crystal & symmetry & theory & result \\
\hline
Cs2RbLuCl6 & Fm-3m & r²SCAN+rVV10 & n-type DOS effective mass 0.42 m0; effective density of states for electrons at room temperature 6.9e+18 per cm³; spacing of the two lowest CBs 0.24 eV; effective mass of holes 3.7 m0; hole density-of-states effective mass 12 m0; effective density of states at the valence band edge at room temperature 1e+21 per cm³ \\
Sc2TiInN & P4/mmm, tetragonal & DFT-r2SCAN & zz component of the N electric-field-gradient tensor in its principal axis system -1.20 ×10²¹ V/m²; asymmetry parameter of the electric field gradient at N 0.00; abs(CQ) for N 0.594 MHz; highest N NQR frequency 0.446 MHz \\
K2YSbSe4 & P2/m, monoclinic & r²SCAN+rVV10 & average electron effective mass 0.36 m0 \\
Rb2NaPuO4 & P2/m, monoclinic & r²SCAN+U & distance to the convex hull 1 meV per atom; calculated density 6.10 g/cc \\
O3-NaCoO2 & - & r²SCAN+U & electron occupation of the 3d subshell per cobalt atom 7.2; mean energy of the filled cobalt 3d states measured from the valence band edge -1.92 eV; electron occupation of the 2p subshell per oxygen atom 5.1; mean energy of the filled oxygen 2p states measured from the valence band edge -3.11 eV \\
AgAuSe4 & P2/c, monoclinic & DFT-r2SCAN & theoretical direct gap Eg,dir with spin-orbit coupling included 0.88 eV \\
YIr2Sn2 & P4/nmm, tetragonal & DFT-r2SCAN & lightness in the CIE L*a*b* color space 75; CIELAB a* (+ red, − green) -1; CIE b* 6; metric chroma C*ab 6 \\
SrMgSi & Pnma, orthorhombic & DFT-r2SCAN & valence-band separation Ev1 − Ev2 0.00 eV \\